formula; space group; case; functional; remark; result
V_N–2H complex near the Al2SiO5/GaN(0001) interface; -; d = 1.5 Å into GaN, interface 1: Ga-polar GaN(0001)/Al2SiO5; HISS; "one site in one model; the defect moves or rebonds away from this site; includes a wider rearrangement of the stack; not checked against measurements"; "passivation energy gain relative to 2 free H atoms (positive = bound), for charge +3 both with and without the added atoms 3.37 eV; passivation energy gain relative to 2 free H atoms (positive = bound), for charge +2 both with and without the added atoms 3.38 eV; Eb(2 H), free-atom reference, positive if bound, EF = E_VBM + Eg/2 of GaN 3.37 eV"
single W adatom at a close-packed step of V(110); -; -; r2SCAN+rVV10; "this method missed its lab check on barriers; the adatom is metastable, as it's lower once it enters or rearranges the surface"; "Ed on the upper terrace (hop mechanism) 0.307 eV; step-descent barrier by hopping, from the upper step edge 2.141 eV; Ehrlich–Schwoebel barrier for hopping (step-descent saddle energy minus terrace saddle energy) 2.154 eV; Ea for step descent by exchange (initial state at the upper step edge) 0.059 eV; additional step-edge barrier for exchange descent, taken as descent saddle energy minus terrace saddle energy 0.072 eV"
an O vacancy near the interface of amorphous SiO2 on β-Ga2O3(-201); -; 6.1 Å into the β-Ga2O3 from interface 1, total charge 0, reaction: the O vacancy + H2 → 2 H on its cations; RPBE; "one path at one site in one model; the H2 is bound to the site; the start is hardly a minimum; not checked against measurements"; "forward activation energy 0.05 eV; energy difference between final and initial states, E_f − Ei -1.12 eV"
amorphous Al2O3 film surface carrying 7.2 fluorine atoms per nm²; -; ligand transfer F* + SiBr4 → Br* + SiFBr3, which hands Br to a top Al atom (originally bonded to 2 O and 2 F), 1.11 nm² surface cell; r2SCAN+rVV10; "one patch of a glass that a learned potential made; the surface is metastable, as it has a lower form"; "ΔE_ZPE for the barrier measured from the adsorbed state -0.01 eV; zero-point vibrational energy correction to the TS energy, with separated reactants as the zero of energy 0.00 eV; zero-point energy correction to the pre-reaction adsorption energy 0.01 eV; ZPVE correction to ΔE_rxn (separated products relative to separated reactants) 0.01 eV"
pristine (111) facet of Pt; -; ordered monolayer of the carboxylic acid C8H8O2 (R-COOH → RCOO* + ½ H2, R = benzyl), coverage 3.75 molecules nm⁻², 1 per surface cell; optB88-vdW on rev-vdW-DF2 geometries; not checked against measurements; per-molecule reaction energy ΔEr (from the uncoated surface and gaseous reactant, ΔEr < 0 favorable) -1.07 eV
non-crystalline SiO2 layer over a non-crystalline InGaZnO4 underlayer; -; "O atom (bonded to 1 H at 0.97 Å and 2 In at 2.09 to 2.13 Å; bonded to the added H; 0.9 Å into the amorphous InGaZnO4 from the interface) at a Ga vacancy with added 2 H (charge +1; 2.1 Å into the amorphous InGaZnO4 from the interface) in a stack"; HSE06 ΔSCF; "atoms' shifts narrowly missed their lab check; one small model of the interface; includes a wider rearrangement of the stack; an unsure alignment; atoms move off their sites"; XPS binding-energy shift of O 1s from the same atom's defect-free value 1.68 eV
the gas-phase dissociative ionization e⁻ + Co(CF3)(CO)3 → Co(CF3)(CO)2⁺ + CO + 2 e⁻; -; -; r2SCAN-D4//ωB97X-D3(BJ); "not checked against measurements; a ground state's spin is unsure"; thermodynamic threshold energy at 0 K 9.65 eV
reaction Zr(OH)3-OZr(OH)3 + HO2⁻ (aq, Zr-O cleavage, anion O-O bond kept, ZrO2 cluster model); -; extra explicit waters: 3, etchant: 1 M, path: new group binds to the metal first; r2SCAN-D4/SMD//B3LYP-D4; "this method missed its lab check; includes the metal's uptake of water; the metal may hold too few waters; forms with a further bridge, which can be much lower, were left out"; "free energy of the Zr–O bond-breaking transition state TS4 relative to the isolated reactants at 25 °C -103.0 kJ/mol; Gibbs free energy change from the separated reactants to the product complex at 25 °C -114.2 kJ/mol"
HfS2:Nb (space group P-3m1) with Nb substituting 11.1% of Hf, [Nb_Hf] = 1.7×10²¹ cm⁻³; -; bulk layered host at its undoped r2SCAN+rVV10 lattice constants, regularly spaced neutral dopants, without spin-orbit effects; HSE06 on r2SCAN+rVV10 geometries; "not checked against measurements; unreliable, as the coarse k-mesh may polarize the carriers falsely; its carriers are neither clearly free nor bound"; "total magnetic moment per dopant 1 Bohr magnetons; site-projected magnetic moment of Nb 0.62 Bohr magnetons; mag. moment on the atoms bonded to Nb -0.02 Bohr magnetons"
oxygen vacancy with H added, close to the interface between Al2O3 and Ga-terminated GaAs(001); -; 0.1 Å into the amorphous Al2O3 from interface 1, the upper cation-terminated (001) face of GaAs against Al2O3; r2SCAN; "one site in one model; includes a wider rearrangement of the stack; not checked against measurements"; "binding energy with respect to atomic H (positive = exothermic binding), q = +1 → +1 2.31 eV; binding energy with respect to atomic H (positive = exothermic binding), q = 0 → 0 1.89 eV"
α-cristobalite SiO2(101) slab terminated by 4.9 single Si–OH groups per nm² of surface; -; etch step (*O)3Si(SH) + HF(g) + H2O(g) → (*O)3SiF + H2O(g) + H2S(g) (HF replacing SH, with H2O as the proton's relay), 1.63 nm² surface cell; HSE06-D3(BJ)//r2SCAN+rVV10; not checked against measurements; total binding energy of the two coadsorbed reactants relative to the free molecules and surface (negative if bound) -1.32 eV
CH3OH* → CH3O* + H* on Ru(0001) precovered with 2.0 CH2CHCHCH2/nm²; -; surface cell area 1.02 nm²; optB88-vdW//rev-vdW-DF2; the same calculation in rev-vdW-DF2 missed its lab check on clean surfaces' barriers; "intrinsic activation energy of the surface step, from the adsorbed reactant 0.58 eV; ETS − E(separately adsorbed products) 1.23 eV"
aqueous oxidation of the Si-Si bond of SiH2-SiH2 in the ring SiH2(SiH2)5 (a cluster model of amorphous silicon) by H2O2; -; 1 M etchant, +3 explicit H2O, multi-step oxidation; r2SCAN-D4/SMD//B3LYP-D4; "this method missed its lab check; in ωB97M-V/SMD it lies below a neighboring minimum, so is no barrier from that side"; Gibbs free energy of the first transition state (Si-O bond formation and 2 H transfers) relative to the separated reactants at 25 °C 86.5 kJ/mol
single Bi adatom at a close-packed step of W(110); -; -; r2SCAN+rVV10; "this method missed its lab check on barriers; the slab's magnetism may be an artefact"; "Ed on the upper terrace (hop mechanism) 0.607 eV; barrier to adatom hopping along the ascending step edge, on the lower terrace side 0.461 eV; step-descent barrier by hopping, from the upper step edge 0.753 eV; Ehrlich–Schwoebel barrier for hopping (step-descent saddle energy minus terrace saddle energy) 0.426 eV"
Pt diffusion along the Cu(111)/Ti-terminated TiN(111) coincidence interface; -; periodic interface cell with 4:3 surface cells, 30° between the lattices, TiN strain -2.4% × -2.4%; PBEsol; "the same calculation in r2SCAN missed its lab check; an idealized interface"; E_seg relative to the most stable bulk Cu site (negative = bound) -0.48 eV
β-Ga2O3; C2/m; Si on Ga's site next to interstitial O, charge +1, at a 4-fold site of Ga and a 3-fold site of O, Cs symmetry, local vibrational mode: the 2nd highest of 5; RPBE at r2SCAN's lattice; its lab check passed, but had no case like this; ω_harm 929 cm⁻¹